DFT results

| formula | symmetry | method | result |
|---|---|---|---|
| MnFeCo2 | P4/mmm | r²SCAN | interband ε2 (0.5 eV) 40; interband ε2 (0.75 eV) 34; interband ε2 (1 eV) 22; interband ε2 (1.25 eV) 21; interband ε2 (1.5 eV) 24; interband ε2 (2 eV) 24 |
| HfTiBiAs | P-6m2 | r²SCAN | interband ε2 (0.5 eV) 57; interband ε2 (0.75 eV) 42; interband ε2 (1 eV) 32; interband ε2 (1.25 eV) 24; interband ε2 (1.5 eV) 19; interband ε2 (2 eV) 18 |
| Ti2NbIn | Cmcm | r²SCAN | interband ε2 (3 eV) 18; interband ε2 (5 eV) 7.5 |
| Y2ZnS | Cmcm | r²SCAN | interband ε2 (3 eV) 3.8; interband ε2 (5 eV) 5.3 |
| CaZrPt2Ga2 | P-3m1 | r²SCAN | interband ε2 (3 eV) 15; interband ε2 (5 eV) 7.4 |
| ScZrZn2 | P4/mmm | r²SCAN | interband ε2 (0.5 eV) 18; interband ε2 (0.75 eV) 19; interband ε2 (1 eV) 21; interband ε2 (1.25 eV) 23; interband ε2 (1.5 eV) 24; interband ε2 (2 eV) 22 |
| BaPd2Si2 | C2/c | r²SCAN | interband ε2 (0.5 eV) 28; interband ε2 (0.75 eV) 24; interband ε2 (1 eV) 32; interband ε2 (1.25 eV) 26; interband ε2 (1.5 eV) 20; interband ε2 (2 eV) 15 |
| TaRu3P2 | Pmc2_1 | r²SCAN | interband ε2 (0.5 eV) 35; interband ε2 (0.75 eV) 25; interband ε2 (1 eV) 22; interband ε2 (1.25 eV) 29; interband ε2 (1.5 eV) 34; interband ε2 (2 eV) 30 |